formula, system, method, remark, "band velocity relative to the undoped band's (corrected for the array's band folding, conduction band, at the level that one electron per dopant would reach)", "spectral weight kept by the unfolded band (conduction band, at the level that one electron per dopant would reach) [%]", "share of the band on Sn (conduction band, at the level that one electron per dopant would reach) [%]", "share of the band on the replaced atom before doping (conduction band, at the level that one electron per dopant would reach) [%]"
3C polytype of SiC (F-43m) with tin substituting for 3.12% of the carbon at a dopant density of 1.5×10²¹ cm⁻³, "periodic array of neutral dopants, at the undoped r2SCAN lattice, no spin-orbit coupling", TASK on r2SCAN geometries, not checked against measurements, 1, 81, 4.7, 0.9